DFT results

Ag2BaGe2 in I4/mmm; hybrid DFT (HSE06) (remark: without LO-TO splitting); ω_max(Γ) 196 1/cm